Calculated properties

r2SCAN+D3(BJ) gives Ba substituting for Rb in Rb2ZrBr6 (I4/m) (1 in 8) a ΔE_sub of -0.86 eV. SevenNet-0 (machine-learned potential) gives Au on the Cu site (14-fold site) in WRuCu2Al6 (C2) (substituted fraction x = 1/6) a ΔE_sub of -0.41 eV. r²SCAN predicts that Nb on the W site in ordered Mo0.5W0.5O3 (P4mm) (substituted fraction x = 1/4) (remark: doubtful) has a ΔE_sub of -0.14 eV. TM gives Ga on the Ge site in wurtzite-stannite Cu2CdGeS4 (Pmn2_1) (substituted fraction x = 1/4) (remark: doubtful: it includes the strain energy of another functional's geometry) a ΔE_sub of -0.54 eV. MACE-MPA-0 (machine-learned potential) gives In on the Au site in PtPd2Au (C2/m) (substituted fraction x = 1/9) a ΔE_sub of -1.18 eV. r2SCAN+rVV10 gives Cl on the S site (site 1 of 2) in AsS (P2_12_12_1) (substituted fraction x = 1/16) (remark: doubtful: it includes the strain energy of another functional's geometry) a ΔE_sub of -0.05 eV. PBEsol gives Cd on the Al site in LiAlTe2 (I-42d) (substituted fraction x = 1/16) a ΔE_sub of 1.38 eV. MS-B86bl gives Sn on the Se site (site 2 of 3) in enargite-type Cu3PSe4 (substituted fraction x = 1/16) (remark: doubtful: it includes the strain energy of another functional's geometry) a ΔE_sub of 1.29 eV. r²SCAN predicts that La on the Sr site in SrAuSbSe3 (P2_1/m) (substituted fraction x = 1/4) has a ΔE_sub of -0.52 eV. rev-vdW-DF2 predicts that Sn on the Ge site (site 2 of 3) in BaSrGe3 (C2/c) (substituted fraction x = 1/18) (remark: doubtful: it includes the strain energy of another functional's geometry) has a ΔE_sub of 0.10 eV. HSE06 predicts that Zn on the Ag site in BaCaAg2As2 (P-3m1) (substituted fraction x = 1/8) (remark: doubtful: it includes the strain energy of another functional's geometry) has a ΔE_sub of 0.64 eV. BLYP gives Co on the W site in alpha-WO3 (P4/ncc) (substituted fraction x = 1/8) (remark: doubtful: it includes the strain energy of another functional's geometry) a ΔE_sub of 9.09 eV.